First-principles data

Formula & System & Theory & Remark & Quadrupole coupling C_Q of ¹⁷O [MHz] \\
\hline
amorphous InGaZnO4 of low density (5.24 g/cm³) & O atom (bonded to 1 Ga and 2 Zn; to 1 In, 1 Ga and 1 Zn without the defect; 3.25 Å from the defect) at interstitial H (charge +1; as a hydroxyl; nearest metals Zn at 2.6 Å, Zn at 2.6 Å, In at 2.8 Å, In at 2.9 Å and Ga at 3.2 Å) & LAK on r2SCAN geometries & such values missed their lab check; a learned potential made the glass & 4.71 \\